First-principles data

Crystal	Symmetry	System	Method	Remark	Result
tetragonal TaNbCo₆Al₄	No. 139	-2.25% biaxial strain parallel to (001)	HSEsol	-	electronic density of states near the Fermi level (within about 0.4 eV) 0.300 states/eV per atom; elastic strain energy 17.46 meV atom⁻¹; average of the two in-plane principal stresses (tension taken as positive) -10.95 GPa
hexagonal TiNbAlC	No. 187	-	PBEsol+SOC	doubtful: it includes the strain energy of another functional's geometry	formation energy from the elements -0.7 eV per atom
orthorhombic Sc₂Se₂Te	No. 71	+1.5% biaxial strain parallel to (100)	PET-OMat-S (machine-learned potential)	-	V/N 28 Å³ per atom
WZr2TiN2	Amm2	-	SevenNet-0 (machine-learned potential)	-	V/N 14 Å³ per atom